Calculated properties

| formula | case | method | remark | result |
|---|---|---|---|---|
| Mo(110) with a (2×1) overlayer of 0.5 ML O in threefold hollow sites | reaction [C6H5N]H* + Hf(NMe2)4 → [C6H5N]Hf(NMe2)3* + HNMe2 (Hf(NMe2)4 = tetrakis(dimethylamido)hafnium) at a full inhibitor layer of aniline (bound by aniline → C6H6N* + ½ H2; 3.9 per nm²), less one molecule per cell,, lateral cell area: 1.82 nm² | rev-vdW-DF2//r²SCAN+rVV10 | not checked against measurements | reaction energy from the separated reactants to the adsorbed products 0.96 eV; reaction energy between isolated reactants and isolated products 1.12 eV |
| bare W(110) | reaction MoO2Cl2 → MoO2Cl* + Cl* at a full inhibitor layer of butanethiol (bound by BuSH → C4H9S* + ½ H2; 6.1 per nm²), 1.48 nm² cell | r²SCAN+rVV10 | the inhibitors move aside, over an unknown barrier | QTAIM charge of the reacting Mo atom at the transition state 1.53 e; QTAIM charge of the reacting Cl atom at the transition state -0.64 e |
| clean Ru(0001) | (cyclopentadienyl)tris(dimethylamido)hafnium adsorbed on a full inhibitor layer of (dimethylamino)dimethyl(octyl)silane (bound by SiMe2(nOct)(NMe2) → SiC12H28N* + ½ H2; 1.9 per nm²), less one molecule per cell,, lateral cell area: 1.57 nm² | transition-state theory on rev-vdW-DF2//r²SCAN+rVV10 | not checked against measurements; a better pose may have been missed; the inhibitors move aside, over an unknown barrier; the reference layer relaxed to a lower form; with estimated vibrations | k_B T² d ln k_des/dT for molecular desorption at 250 °C 1.12 eV; 150 °C rate constant for desorption as the intact molecule, as log10(k/s⁻¹) 5.8; 250 °C rate constant for desorption as the intact molecule, as log10(k/s⁻¹) 8.3; 350 °C rate constant for desorption as the intact molecule, as log10(k/s⁻¹) 10.0 |
| non-crystalline HfO₂ with 6.7 surface OH groups per square nanometer | reaction Hf(NMe2)4 → HfC8H24N4(H)* (in which the surface's O-H bond parts, with what it took from the surface in brackets; Hf(NMe2)4 = tetrakis(dimethylamido)hafnium) at a full inhibitor layer of FC6H4NH2 (bound by FC6H4NH2 + OH* → C6H5NF* + H2O; 3.3 per nm²), lateral cell area: 1.19 nm² | ωB97M-V//r²SCAN+rVV10 | not checked against measurements; one patch of a glass that a learned potential made | ΔE‡ relative to the separated reactants -0.53 eV; barrier height measured from the adsorbed state 0.41 eV; reaction energy from the separated reactants to the adsorbed products -0.89 eV |